Calculated properties

[r2SCAN+U] VPb2F8 [C2/m, No. 12]: 2p-projected electron count per F site in the occupied bands = 5.6, VBM-referenced center of mass of the occupied F 2p partial DOS = -3.77 eV
[r2SCAN+rVV10] C8H8Cl2O6 [P21/c]: K_0 = 18 GPa
[r2SCAN+rVV10 shifted to the HSE06 gap] Li2N2H12B2 [P212121, No. 19]: threshold energy for direct absorption of 1 per micrometer = 7.84 eV, theoretical E_onset − E_g = 0.10 eV, threshold energy for direct absorption of 10 per micrometer = 8.12 eV, direct-transition absorption coefficient α(589 nm) = 0.00 per μm, limiting efficiency of a 0.5-micrometre-thick solar cell based on the direct absorption spectrum = 0.0 %
[r2SCAN] IrRh5La8 [I-4, No. 82], iridium-193 Mössbauer spectra: isomer shift (IS) at the Ir site relative to Ir metal = 2.98 mm/s
[r2SCAN] CsFe(CN)3 [Fm-3m]: energy separation between the two highest valence bands = 0.00 eV
[r2SCAN] Y8CSe3S3 [R-3m]: unscreened plasma frequency = 2.55 eV, Fermi velocity v_F (rms) = 3.58 ×10⁵ m/s, ρ·λ = 29.6 ×10⁻¹⁶ Ω m², min. plasma freq. = 2.02 eV, largest intraband plasma frequency = 2.78 eV, resistivity scaling figure of merit ρλ for the best axis = 25.2 ×10⁻¹⁶ Ω m²
[r2SCAN+rVV10 shifted to the HSE06 gap] Rb3NdAc2S6 [C2/m]: long-wavelength refractive index = 2.09, high-frequency dielectric constant = 4.37, refractive index at 589 nm = 2.18, long-wavelength birefringence = 0.091, Δn(589 nm) = 0.111, Abbe no. = 16
[r2SCAN] Pd8Zn2Se [P4/mmm]: orbital-resolved DOS at E_F for Pd 4d (eV⁻¹ per Pd atom) = 0.63, orbital-resolved DOS at E_F for Zn 3d (eV⁻¹ per Zn atom) = 0.012, orbital-resolved DOS at E_F for Se 4p (eV⁻¹ per Se atom) = 0.37